Calculations on CoPSe (space group Pmn21, orthorhombic) with r2SCAN+rVV10 yield a calculated E_g of 0.0 eV.
With TPSSh, we obtain for LN-type TiZnO3 (-1.5% [0001] uniaxial strain) a calculated E_g of 3.9 eV. As measured, unstrained TiZnO3 (R-3) has a band gap of 3.1 eV.
Calculations on intermetallic BaCa2LaIr (space group P4/mmm, tetragonal) with DFT (r2SCAN) yield a calculated E_g of 0.0 eV.
With PBE0, we obtain for Sn2Ge2STe3 (space group R3m, rhombohedral) (+3% biaxial (0001) strain at constant perpendicular cell length) a calculated E_g of 1.3 eV.
Calculations on iron gallium telluride (FeGa2Te4) (space group P-42m, tetragonal) (-3.6% [001] uniaxial strain, lateral dimensions fixed) with HISS (remark: not the ground state) yield a calculated E_g of 1.2 eV.
With hybrid DFT (HSE06), we obtain for In2AlGaB2N6 (space group P1) a calculated E_g of 2.7 eV.
Calculations on Hg3MgSeTe3 (space group R3m, rhombohedral) (+0.8% equibiaxial strain in (0001)) with HISS yield a calculated E_g of 0.5 eV.
Calculations on strontium calcium oxide (Sr2CaO3) (space group P-3m1, trigonal) (+1% biaxial (0001) strain at constant perpendicular cell length) with M06 yield a calculated E_g of 5.6 eV.
With DFT (LDA), we obtain for intermetallic AgMgSn (space group I4mm, tetragonal) (lattice fixed to that of AgInSn) a calculated E_g of 0.0 eV.
Calculations on cadmoselite (CdSe) (-1% equibiaxial strain in (10-10)) with vdW-DF yield a calculated E_g of 0.6 eV. Experimentally, unstrained CdSe (hexagonal, P63mc) has a band gap of 1.7 eV.
Calculations on magnesium zinc sulfide (Mg2Zn3S5) (space group I-4m2, tetragonal) with hybrid DFT (HSE06) yield a calculated E_g of 3.7 eV.
With hybrid DFT (HSE06), we obtain for ZrPtPdZn (space group Imm2) (on the lattice of ZrPtNiZn) a calculated E_g of 0.0 eV.
Calculations on strontium hafnium vanadium oxide (SrHfV2O8) (space group P-3m1, trigonal) with hybrid DFT (HSE06) yield a calculated E_g of 4.7 eV.
Calculations on YPt2B2C (space group I4/mmm) with MS2 yield a calculated E_g of 0.0 eV. As measured, it has a band gap of 0 eV (LuNi2B2C type, a metal, no gap).
With rVV10, we obtain for Pt2TiS3Se3 (space group Cm, monoclinic) a calculated E_g of 0.4 eV.
With hybrid DFT (HSE06), we obtain for magnesium tin selenide (Mg3SnSe4) (space group Cmmm, orthorhombic) a calculated E_g of 1.0 eV.
Calculations on rock-salt ScSe (space group Fm-3m, cubic) (-0.75% equibiaxial strain in (110)) with MS2 yield a calculated E_g of 0.0 eV.
Calculations on F (space group C2/m) with r2SCAN+rVV10 yield a calculated E_g of 3.0 eV.
With hybrid DFT (HSE06), we obtain for tantalum oxide (Ta2O5) (space group Cmmm, orthorhombic) (initially P2/m) a calculated E_g of 3.7 eV. As measured, Ta2O5 (phase not stated) has a band gap of 4.2 eV (300 K).
With hybrid DFT (HSE06), we obtain for Nb3C2 (space group C2/m) a calculated E_g of 0.0 eV.
Calculations on GeS2 (space group I-42d, tetragonal) with hybrid DFT (HSE06) (remark: doubtful: the k-points may have missed a band edge, or a crossing of bands) yield a calculated E_g of 3.8 eV. Experimentally, GeS2 (phase not stated) has a band gap of 3.4 eV.
With HISS, we obtain for tungsten molybdenum germanide (WMoGe4) (space group Cmmm, orthorhombic) a calculated E_g of 0.0 eV.
Calculations on intermetallic NbCuZn2 (space group Cmmm, orthorhombic) with DFT (LDA) yield a calculated E_g of 0.0 eV.
Calculations on TiScNO2 (space group I212121, orthorhombic) with DFT (r2SCAN) yield a calculated E_g of 1.7 eV.